Simulation summary

Al₂NP [P3m1] by PET-OMAD-S (machine-learned potential) → bulk modulus B 116 GPa
BeHgMnTe3 [Imm2] by PBEsol (remark: not the ground state) → bulk modulus B 48 GPa
ZnHfAs₂ [R3̄m] by SevenNet-l3i5 (machine-learned potential) → bulk modulus B 88 GPa
La₃Fe₆Si₂Ge [C2/m] by PBEsol (remark: doubtful: it relaxed to a cell whose proportions differ from the given one's by over 8%) → bulk modulus B 109 GPa
GaAl₃As₃Sb [Cm] by SevenNet-l3i5 (machine-learned potential) → bulk modulus B 60 GPa
In₄Ga₂N₃As₃ [P3m1] by PET-OMAD-S (machine-learned potential) → bulk modulus B 80 GPa
NbVMo₂ [Fm3̄m] by PBEsol → bulk modulus B 235 GPa
LaRh₂PtB [P4/mmm] by PET-OMat-S (machine-learned potential) → bulk modulus B 165 GPa
CaScB4 [P6/mmm] by PET-OMat-S (machine-learned potential) → bulk modulus B 143 GPa
CaLa₂SiO₆ [R3̄] by MACE-MPA-0 (machine-learned potential) → bulk modulus B 140 GPa
InGaAl₂N₄ [Amm2] by PET-OMAD-S (machine-learned potential) → bulk modulus B 172 GPa
Sc3RuPt2 [P4/mmm] by PET-OMat-S (machine-learned potential) → bulk modulus B 137 GPa